Simulation summary

Within r2SCAN, the (001) surface of In2SnTe [P4/nmm] is found to have a surface energy of 0.2 J/m2.